DFT results

rhombohedral IrRh₂Pt(11-20) surface in R-3m, no. 166, 5.4 Å thick film
functional: DFT (PBEsol)
calculated E_gap: 0.0 eV